First-principles data

clean (100)-oriented TiN surface, reaction Mo(CO)6 → Mo(CO)5* + CO* at a full inhibitor layer of 1-hexyne (bound by BuCCH → C6H9* + ½ H2; 5.6 per nm²), 1.78 nm² supercell
functional: r²SCAN+rVV10
remark: not checked against measurements; from a constrained structure, not a true saddle; its electronic state is in doubt; the inhibitors move aside, over an unknown barrier
transition-state energy relative to the adsorbed state: 3.95 eV

bare W(110), HfCl4 adsorbed on a full inhibitor layer of (tert-butyl)(dimethylamino)dimethylsilane (bound by SiMe2(tBu)(NMe2) → SiC8H20N* + ½ H2; 2.0 per nm²), less one molecule per cell,, 1.48 nm² cell, gas at 10 Pa
functional: transition-state theory on r²SCAN+rVV10
remark: not checked against measurements; with estimated vibrations
log10 θeq of the intact molecule at 250 °C, neglecting reactions: 0.0

hydroxylated wurtzite ZnO(0001), with 5.6 bridging OH per nm², reaction Hf(NMe2)4 → Hf(NMe2)3* + NMe2* (Hf(NMe2)4 = tetrakis(dimethylamido)hafnium) at a full inhibitor layer of aniline (bound by aniline + OH* → C6H6N* + H2O; 4.9 per nm²), less one molecule per cell,, 1.44 nm² cell, gas at 10 Pa
functional: transition-state theory on HSE06-D3(BJ)//r²SCAN+rVV10
remark: not checked against measurements; from a constrained structure, not a true saddle; the final products' energy is unknown; the polar slab has an unscreened field; with estimated vibrations
log10 of the net rate per site in s⁻¹ at 150 °C, ignoring competing reactions: -49.0
log10 of the net rate per site in s⁻¹ at 250 °C, ignoring competing reactions: -41.0
log10 of the net rate per site in s⁻¹ at 350 °C, ignoring competing reactions: -35.7

amorphous SiO2 with 4.1 OH per nm², reaction Ru(tmm)(CO)3 → Ru(tmm)(CO)2* + CO (Ru(tmm)(CO)3 = tricarbonyl(trimethylenemethane)ruthenium) at a full inhibitor layer of octylphosphonic acid (bound by OctPO3H2 + OH* → PC8H18O3* + H2O; 4.1 per nm²), less one molecule per cell,, 1.45 nm² cell
functional: HSE06-D3(BJ)//r²SCAN+rVV10
remark: not checked against measurements; one patch of a glass that a learned potential made; the reference layer relaxed to a lower form; the slab has a lower form
reaction energy to the adsorbed products, relative to the separated reactants: 1.73 eV

clean Ru(0001) surface, reaction C6H9* + H2 → BuCCH + H* at a full inhibitor layer of 1-hexyne (bound by BuCCH → C6H9* + ½ H2; 6.3 per nm²), 1.57 nm² surface unit cell, gas-phase pressure of 10 Pa
functional: transition-state theory on optB88-vdW//r²SCAN+rVV10
remark: r2SCAN+rVV10 missed its lab check on layers' densities and losses; a higher saddle may lie on the way; a lower path may exist
Arrhenius Ea of the reaction from the adsorbed state at 250 °C: 1.42 eV
log10 of the forward rate constant from the adsorbed state (s⁻¹) at 250 °C: -4.0
log10 of the backward rate constant (s⁻¹) at 250 °C: 0.2
log10 of the reactive sticking probability at 250 °C: -15.8

amorphous HfO2 with 6.7 OH per nm², reaction C6H6O3P* + H* → PhPO3H2 at a full inhibitor layer of phenylphosphonic acid (bound by PhPO3H2 + OH* → PC6H5O3* + H* + H2O; 3.3 per nm²), 1.19 nm² cell
functional: transition-state theory on r²SCAN+rVV10
remark: this method missed its lab check on layers' densities and losses; no saddle was found; one patch of a glass that a learned potential made; the loss may only thin the layer; with estimated vibrations
log10 of the net rate per site in s⁻¹ at 150 °C, ignoring competing reactions: -32.2
log10 of the net rate per site in s⁻¹ at 250 °C, ignoring competing reactions: -22.6
log10 of the net rate per site in s⁻¹ at 350 °C, ignoring competing reactions: -16.1
log10 of the net rate per site in s⁻¹ at 450 °C, ignoring competing reactions: -11.4

bare Cu(111), reaction SiH3(NSi2H6) → SiH3* + NSi2H6* at a full inhibitor layer of butanethiol (bound by BuSH → C4H9S* + ½ H2; 6.1 per nm²), less one molecule per cell,, 1.48 nm² cell
functional: r²SCAN+rVV10
remark: not checked against measurements; includes a rearrangement of the surface; other bonds change too; the inhibitors move aside, over an unknown barrier
reaction energy to the adsorbed products, relative to the separated reactants: 0.88 eV

amorphous Al2O3 with 7.2 OH per nm², bis(acetylacetonato)dioxomolybdenum adsorbed on a full inhibitor layer of (dimethylamino)trimethylsilane (bound by SiMe3(NMe2) + H* → SiC3H9* + C2H7N; 2.7 per nm²), 1.11 nm² cell
functional: HSE06-D3(BJ)//r²SCAN+rVV10
remark: not checked against measurements; one patch of a glass that a learned potential made; the slab has a lower form
molecular adsorption energy, E(surface + molecule) − E(surface) − E(molecule): -1.00 eV

amorphous MoO3 with 4.1 OH per nm² (a model of molybdenum's native oxide), bis(ethylcyclopentadienyl)ruthenium adsorbed on a full inhibitor layer of ethanol (bound by EtOH + OH* → C2H5O* + H2O; 3.4 per nm²), 1.46 nm² cell
functional: transition-state theory on r²SCAN+rVV10
remark: not checked against measurements; its electronic state is in doubt; one patch of a glass that a learned potential made; with estimated vibrations
Arrhenius Ea for molecular desorption at 250 °C: 0.94 eV
log10 A (s⁻¹), molecular desorption, 250 °C: 18.2
log10 k_des (k_des in s⁻¹) for desorption of the intact molecule at 150 °C: 7.0
log10 k_des (k_des in s⁻¹) for desorption of the intact molecule at 250 °C: 9.2
log10 k_des (k_des in s⁻¹) for desorption of the intact molecule at 350 °C: 10.6